{"compound": "the gas-phase dissociation Ag(C2H4) → Ag + C2H4", "method": "CCSD(T)//ωB97X-D3(BJ)", "remark": "not checked against measurements", "bond dissociation energy at 0 K [eV]": 0.09}
{"compound": "amorphous SiO2 with 4.1×10¹⁴ OH/cm²", "system": "reaction [C2H3O2]* + Hf(OiPr)4 → OiPr* + [C2H3O2]Hf(OiPr)3 (Hf(OiPr)4 = tetraisopropoxohafnium) at a full inhibitor layer of acetic acid (bound by AcOH + OH* → C2H3O2* + H2O; 3.4 per nm²), surface cell area 1.45 nm², p = 10 Pa", "method": "transition-state theory on rev-vdW-DF2//r2SCAN+rVV10", "remark": "not checked against measurements; an unconfirmed saddle; one patch of a glass that a learned potential made; the slab has a lower form; with estimated vibrations", "log10 of the rate constant of the reaction from the adsorbed state in s⁻¹ (250 °C)": 5.0}
{"compound": "clean Si0.75Ge0.25(001)-(2×1) with a_in-plane = a_Si (ε = −1.0%)", "system": "reaction SiH2Cl2(g) → SiHCl2* + H* (dissociative adsorption) at the two atoms of one dimer (bare Si and bare Si), surface cell area 2.36 nm²", "method": "HSE06-D3(BJ)//r2SCAN+rVV10", "remark": "r2SCAN+rVV10 missed its lab check on barriers; one random arrangement of the alloy", "activation barrier (from the adsorbed state) [eV]": 0.36, "transition-state energy (relative to the separated reactants) [eV]": -0.22, "reverse barrier [eV]": 2.34, "overall barrier (largest rise from any state to a later one) [eV]": 0.36}
{"compound": "CH4* dissociation to CH3* + H* on I/Ru(0001) with 5.9 I atoms/nm²", "system": "1.02 nm² surface supercell", "method": "rev-vdW-DF2", "remark": "this method missed its lab check on clean surfaces' barriers", "activation barrier from the adsorbed reactant [eV]": 0.76, "reverse activation barrier from the separately adsorbed products [eV]": 0.51, "energy of the transition state relative to the gas-phase reactant [eV]": 0.54, "energy of the transition state less that on the clean surface, both relative to the gas [eV]": 0.02}
{"compound": "the gas-phase dissociation ZrCl3(OMe) → ZrCl2(OMe) + Cl", "method": "r2SCAN-D4//ωB97X-D3(BJ)", "remark": "not checked against measurements", "bond dissociation energy at 0 K [eV]": 5.03}
{"compound": "HCl on the fluorinated (111) surface of bixbyite In2O3 carrying 3.4 bridging F atoms per nm²", "system": "coverage 0.56 per nm², reacted: split into Cl (on In) and H (on O), 1 Cl-H bond opened", "method": "ωB97M-V//r2SCAN+rVV10", "remark": "not checked against measurements; other products may be lower", "reactive adsorption energy from the gas (negative if exothermic) [eV]": -1.77}
{"compound": "the reaction SiF* → F* + Si* on Si/Ti-terminated C54-TiSi2(131) (axes a < b < c)", "method": "r2SCAN+rVV10//rev-vdW-DF2", "remark": "the same calculation in rev-vdW-DF2 missed its lab check; the saddle is mainly another motion than the bond's breaking", "activation barrier from the adsorbed reactant [eV]": 0.16}
{"compound": "amorphous oxide of In and Zn in the atomic ratio 1:3", "system": "Zn atom (bonded to 4 O; 3.12 Å from the defect) at an O vacancy (charge 0; the missing O was bonded to 1 In and 3 Zn; nearest metals Zn at 1.8 Å, Zn at 1.8 Å, Zn at 1.8 Å, In at 2.2 Å and Zn at 3.1 Å)", "method": "HSE06 on r2SCAN geometries", "remark": "such values missed their lab check; a learned potential made the glass; includes a lasting rearrangement of the glass", "quadrupole coupling C_Q of ⁶⁷Zn [MHz]": 11.1}
{"compound": "a-Si3N4 with an areal density of 4.3 per nm² for NH2 and 4.3 per nm² for NH", "system": "Mo(C6H6)2 adsorbed on a full inhibitor layer of acetic acid (bound by AcOH + NH2* → C2H3O2* + NH3; 4.3 per nm²), 1.16 nm² surface unit cell", "method": "optB88-vdW//r2SCAN+rVV10", "remark": "not checked against measurements; a structure isn't fully relaxed; one patch of a glass that a learned potential made; the slab has a lower form", "molecular adsorption energy (negative if bound) [eV]": -0.93}
{"compound": "a-InGaZnO (In:Ga:Zn = 1:1:2)", "system": "In atom (bonded to 6 O at 2.06 to 2.47 Å), quenched, defect-free, sample ID 3", "method": "r2SCAN with semicore states", "remark": "such values missed their lab check, which had only other elements; a learned potential made the glass; the sign means little, as η is near 1", "quadrupole coupling C_Q of ¹¹⁵In [MHz]": 229}
{"compound": "the reaction Sc(Me-amd)3(g) + 3 [Al(CH3)2Cl]2(g) → Al3Sc(s) + 3 Al(CH3)Cl2(g) + 3 CH3CHNCH3(g) + 9/2 C2H4(g) + 3 HCN(g) + 6 H2(g)", "system": "Me-amd: N,N'-dimethylacetamidinate", "method": "ωB97M-V with measured sublimation enthalpies and rev-vdW-DF2's formation energy of the solid", "remark": "this method missed its lab check", "reaction enthalpy at 298 K [eV]": 16.54}
{"compound": "clean (110) surface of molybdenum", "system": "reaction MoO2Cl2 → MoOCl2* + O* at a full inhibitor layer of hexafluoroacetylacetone (enol) (bound by Hhfac → C5HO2F6* + ½ H2; 2.6 per nm²), 1.54 nm² surface unit cell", "method": "optB88-vdW//r2SCAN+rVV10", "remark": "not checked against measurements; other bonds change too; the inhibitors move aside, over an unknown barrier", "reaction energy (from the separated reactants to the adsorbed products) [eV]": -1.70}
{"compound": "HfO2 in the polar orthorhombic Pca2_1 structure with Gd replacing 12.5% and Ge replacing 6.25% of the cations, charge-balanced by vacancies on 3.12% of the O sites", "system": "zero external stress, single Hf26Gd4Ge2O62 SQS cell, concerted ferroelectric switching by O migration across the cation layers via Pbcm", "method": "r2SCAN+rVV10", "remark": "includes an atom's hop to another site", "mean travel of the anions relative to the cations [Å]": 0.811, "effective charge of an anion over its travel [e]": -2.00}
{"compound": "Si2CN4 (silicon carbodiimide nitride)", "space_group": "Aea2, No. 41", "system": "H-on-N substitution, 8b site, 1 C neighbours, mean distance 1.21 Å, μ_i = μ_i(elemental phase)", "method": "rev-vdW-DF2 with HSE06 band edges", "remark": "not checked against measurements", "formation energy with Fermi level in mid gap [eV]": 2.25, "most stable charge with Fermi level in mid gap [e]": 0.00}
{"compound": "the gas-phase reaction Ta(nPr)F4 → TaHF4 + propene", "method": "transition-state theory on ωB97M(2)//PBE0-D3(BJ)", "remark": "not checked against measurements; the saddle lies below the separated products", "log10 of the high-pressure rate constant in s⁻¹ (200 °C)": -1.5, "log10 of the high-pressure rate constant in s⁻¹ (300 °C)": 1.0, "log10 of the high-pressure rate constant in s⁻¹ (400 °C)": 2.8}
{"compound": "deprotonation of aqueous [Ga(C2H8N2)(H2O)4]³⁺ to give [Ga(C2H8N2)(OH)(H2O)3]²⁺ and H⁺", "system": "ligand, in any protonation state: ethylenediamine", "method": "PBE0-D3(BJ)/SMD//B3LYP-D4 with no outer waters and a literature proton hydration energy", "remark": "the same calculation in ωB97M-V/SMD missed its lab check; the method's mean absolute error on like measurements is 4.1 log units", "pKa at 25 °C": -0.7}
{"compound": "zb-ZnO:Na,Ga with Na on 25% and Ga on 25% of cation sites", "system": "cell and ions relaxed to zero stress, single Zn24Na12Ga12O48 SQS cell", "method": "HSE06 on r2SCAN+rVV10 geometries", "remark": "not checked against measurements", "highest filled level relative to the wurtzite phase's (aligned at the anions) [eV]": -0.09, "lowest empty level relative to the wurtzite phase's (aligned at the anions) [eV]": -0.02}
{"compound": "a vacancy of Hf in free-standing monolayer 1T-HfSe2", "method": "rev-vdW-DF2", "remark": "such values missed their lab check", "transition level above valence band (0/-2) [eV]": 0.49, "transition level below conduction band (0/-2) [eV]": 0.08, "transition level relative to the vacuum level (0/-2) [eV]": -5.20}
{"compound": "amorphous RuO2 film on Ru(0001) bearing 3.8 OH/nm² (model of the native oxide on Ru)", "system": "reaction HfCl4 → HfCl3* + Cl*, 1.57 nm² surface unit cell", "method": "RPBE//r2SCAN+rVV10", "remark": "r2SCAN+rVV10 missed its lab check on barriers; from a constrained structure, not a true saddle; its electronic state is in doubt; one patch of a glass that a learned potential made", "transition-state energy (relative to the separated reactants) [eV]": 0.27}
{"compound": "a-InGaZnO (In:Ga:Zn = 3:2:1)", "system": "O atom (bonded to 2 In and 2 Zn; 3.60 Å from the defect) at an O vacancy (charge +2; the missing O was bonded to 2 In, 1 Ga and 1 Zn; nearest metals Zn at 2.5 Å, In at 2.8 Å, Ga at 2.8 Å, In at 3.3 Å and In at 3.5 Å)", "method": "DFT-r2SCAN", "remark": "such values missed their lab check; a learned potential made the glass; includes a lasting rearrangement of the glass", "quadrupole coupling C_Q of ¹⁷O [MHz]": 2.10, "field-gradient asymmetry η": 0.86}
{"compound": "the aqueous cleavage of the Si-Si bond of SiH2(OH)-SiH2BH3⁻ (a cluster model of boron-doped silicon) by HF2⁻", "system": "3 further explicit waters, etchant at 1 mol/L, associative path", "method": "ωB97M-V/SMD//B3LYP-D4", "remark": "this method missed its lab check; continuum solvation is poor at so high a charge", "Gibbs energy of the reactant complex relative to the separated reactants (25 °C) [kJ/mol]": 23.2, "Gibbs energy of the intermediate relative to the separated reactants (adduct, 25 °C) [kJ/mol]": 51.9, "Gibbs energy of the second transition state relative to the separated reactants (Si-Si breaks and 2 H transfers, 25 °C) [kJ/mol]": 133.1, "Gibbs energy of the product complex relative to the separated reactants (25 °C) [kJ/mol]": -105.7}
{"compound": "gas-phase reaction SeCl2 + H2O → SeCl(OH) + HCl", "method": "transition-state theory on CCSD(T)//PBE0-D3(BJ)", "remark": "not checked against measurements; the barrier from the reactants' complex may be much higher", "log10 of the rate per molecule in s⁻¹ under 100 Pa of the co-reactant (200 °C)": -8.0, "log10 of the rate per molecule in s⁻¹ under 100 Pa of the co-reactant (300 °C)": -6.2, "log10 of the rate per molecule in s⁻¹ under 100 Pa of the co-reactant (400 °C)": -4.9}
{"compound": "gaseous Hf(MeCp)2Me(OMe)", "system": "name: methoxo(methyl)bis(methylcyclopentadienyl)hafnium", "method": "ωB97X-D3(BJ)", "Hirshfeld charge on the Hf atom [e]": 0.56, "least positive Hirshfeld charge on one methylcyclopentadienyl ligand [e]": -0.05, "most positive Hirshfeld charge on one methylcyclopentadienyl ligand [e]": -0.03, "Hirshfeld charge on the methyl ligand [e]": -0.25, "Hirshfeld charge on the methoxo ligand [e]": -0.23}
{"compound": "the reaction Ta(NH)F2* → TaNF2* + H* on N-terminated ε-TaN(10-11)", "method": "rev-vdW-DF2", "remark": "this method missed its lab check", "activation barrier from the adsorbed reactant [eV]": 0.86}